Calculated properties

formula & space group & case & theory & remark & E$_{vac}$ − E$_{CBM}$ [eV] \\
\hline
Ga$_2$BAs$_2$Sb(100) & Imm2, no. 44 & 9.7 Å thick & BLYP & - & 3.95 \\
Sr$_2$Ag$_2$NiO$_2$Se$_2$(100) & I4/mmm, no. 139 & 7.9 Å thick & HSE06 & doubtful & 2.98 \\
InAl$_4$As$_2$Sb$_3$(010) & Cm, no. 8 & 8.5 Å thick & r2SCAN & - & 4.02 \\
TaMoReSe6 & Cm & sheet, 1 layer & r2SCAN+rVV10 & - & 4.25 \\
CsNiCl3-type rubidium cobalt trichloride(11-20) & - & 6.9 Å thick & HSE06 & doubtful: the cell's symmetry or starting geometry may have kept it from a lower structure & 2.91 \\
Na$_3$LuCl$_6$(10-10) & R-3, no. 148 & 8.1 Å thick & r2SCAN & - & 1.89 \\
TlHF2 & I4/mcm & (100) surface, 8.8 Å film & HSE06 & - & 2.75 \\
RbTlS(11-20) & P3m1, no. 156 & 10.7 Å thick & HISS & - & 1.97 \\
Ba$_2$SnTe$_3$(001) & C2/c, no. 15 & 4.5 Å thick & WC & - & 2.69 \\
SrAlSiH & - & slab cut parallel to the (11-20) plane, ~8 Å thick & HSE06 & - & 3.34 \\
Ti$_2$FePtSb$_2$(110) & I-42d, no. 122 & 6.4 Å thick & vdW-DF3-opt2 & - & 4.49 \\
CsMgTlTe$_2$(010) & C2/m, no. 12 & 4.7 Å thick & PBEsol & - & 1.80 \\